First-principles data

gaseous Ge(OEt)2, name: diethoxogermanium by ωB97M-V without VV10//ωB97X-D3(BJ) => dipole moment 1.53 D
neutral Co atom interacting with a neutral Y atom in vacuum, lowest electronic state found, positive if the Y end is positive by scalar-relativistic r2SCAN => dipole moment at R = 0.6 Å 0.05 D, dipole moment at R = 0.7 Å 0.58 D, dipole moment at R = 0.8 Å 1.26 D, dipole moment at R = 0.9 Å 2.21 D, dipole moment at R = 1 Å 2.73 D, dipole moment at R = 1.1 Å 2.96 D
gaseous P(OMe)3, name: trimethoxyphosphine by ωB97M-V without VV10//ωB97X-D3(BJ) => dipole moment 1.53 D
gaseous [GaH2(NEtMe)]2 by PBE0-D3(BJ) => dipole moment 0.40 D, energy of the highest-lying occupied molecular orbital -7.08 eV, theoretical HOMO–LUMO gap 6.88 eV, ZPVE 662.6 kJ/mol, standard molar entropy at 298 K 509 J/(mol K), harmonic ν̃ of the most intense IR band 697 cm^-1